Calculated properties

| crystal | symmetry | theory | elastic stiffness C44 [GPa] | elastic stiffness C55 [GPa] | elastic stiffness C66 [GPa] | elastic stiffness C14 [GPa] | elastic stiffness C15 [GPa] | elastic stiffness C16 [GPa] |
|---|---|---|---|---|---|---|---|---|
| CuRu2(P2O7)2 | P-1 | r2SCAN | 78.3 | 65.2 | 35.4 | 11.8 | 17.2 | -27.0 |